Q: What does vdW-DF2 give for SiMe3(OH) adsorbed on Ru(0001), with a quarter layer of O in hcp hollows (2×2) (molecular adsorption, coverage 0.99 nm⁻²)?
A: The closest bonding distance of adsorbate O to surface Ru is 2.35 Å.